{"formula": "barium palladium arsenide (BaPd2As2)", "sg": "P4/mmm, no. 123", "case": "(100) facet, terminated by half a layer of PdAs2, with BaPd beneath", "xc": "r²SCAN", "work function φ [eV]": 4.43}
{"formula": "dicobalt carbide(110) surface", "sg": "Pnnm, no. 58", "case": "Co-terminated, with Co and 2 C beneath", "xc": "r²SCAN", "work function φ [eV]": 4.08}
{"formula": "Sc6AsS4(001) surface", "sg": "Cmcm, no. 63", "case": "terminated by half a layer of ScAs, with Sc beneath", "xc": "r²SCAN", "work function φ [eV]": 3.33}
{"formula": "gadolinium palladium silicide (GdPd2Si)", "sg": "Pnma, no. 62", "case": "(101) facet, Gd-terminated, with Gd and Pd2Si beneath", "xc": "r²SCAN", "work function φ [eV]": 3.03}
{"formula": "intermetallic YMgTl(11-21) surface", "sg": "P-62m, no. 189", "case": "MgTl-terminated, with Y beneath", "xc": "r²SCAN", "work function φ [eV]": 3.77}
{"formula": "intermetallic YAgSn(0001) surface", "sg": "P63mc, no. 186", "case": "Y-terminated, with Sn beneath", "xc": "r²SCAN", "work function φ [eV]": 3.10}
{"formula": "half-Heusler PtDySb(311) surface", "case": "Dy-terminated, with Sb beneath", "xc": "r²SCAN", "work function φ [eV]": 2.83}
{"formula": "Ti4GeSi7(101) surface", "sg": "I212121, no. 24", "case": "Ge-terminated, with Si beneath", "xc": "r²SCAN", "work function φ [eV]": 4.21}
{"formula": "yttrium rhodium silicide (YRh3Si2)", "sg": "Imma, no. 74", "case": "(110) facet, Rh-terminated, with Y beneath", "xc": "r²SCAN", "work function φ [eV]": 3.63}
{"formula": "CaPtSi3", "sg": "I4mm", "case": "(100) surface, ending in CaPtSi3 over CaPtSi3", "xc": "r²SCAN", "work function φ [eV]": 4.13}
{"formula": "calcium nickel ruthenium oxide (Ca2NiRuO6)", "sg": "C2/m, no. 12", "case": "(31-1) facet, terminated by half a layer of O, with half a layer of O and O beneath", "xc": "r²SCAN", "work function φ [eV]": 5.71}
{"formula": "AlB2-type yttrium diboride(0001) surface", "case": "terminated by half a layer of Y, with 2 B beneath", "xc": "r²SCAN", "work function φ [eV]": 3.14}
{"formula": "intermetallic Ti3Bi(110) surface", "sg": "Pm-3n, no. 223", "case": "Bi-terminated, with Ti beneath", "xc": "r²SCAN", "work function φ [eV]": 4.29}
{"formula": "Ni3Ir2", "sg": "R-3m", "case": "(10-11) surface, ending in Ni over Ir", "xc": "r²SCAN", "work function φ [eV]": 4.88}
{"formula": "scandium copper silicide (Sc3Cu4Si4)", "sg": "Immm, no. 71", "case": "(100) facet, Sc3Cu4Si4-terminated, with Sc3Cu4Si4 beneath", "xc": "r²SCAN", "work function φ [eV]": 4.33}
{"formula": "intermetallic GdMn4Al8(110) surface", "sg": "I4/mmm, no. 139", "case": "GdMn2-terminated, with 2 Al beneath", "xc": "r²SCAN", "work function φ [eV]": 3.40}